Computed values

Calculations on wurtzite-derived Mg2PN3 with DFT (PBEsol) (remark: without LO-TO splitting) yield a maximum zone-center phonon frequency (no LO-TO splitting) of 985 cm-1.
Calculations on ZnCuNiY (space group R3m, No. 160) with r2SCAN meta-GGA (remark: without LO-TO splitting) yield a maximum zone-center phonon frequency (no LO-TO splitting) of 244 cm-1.